Calculated properties

formula & space group & method & energy of mixing from Bi3SbS2Te4 and Bi3SbS2Se4 in the Cm structure [meV/atom] \\
\hline
monoclinic Bi3SbS2Te3Se & Cm, monoclinic & r2SCAN+rVV10 & 7.988 \\